DFT results

| Crystal | Space group | Case | Method | Calculated lowest direct bandgap [eV] | measured |
|---|---|---|---|---|---|
| hexagonal zinc sulphide | - | - | GW (G₀W₀@PBEsol) | 3.182 | band gap = 3.91 eV (2H, 2 K, gap at Gamma) |
| Ga₂In₃P₃As₂ | R3m | at 1 GPa | r2SCAN+D4 | 0.610 | - |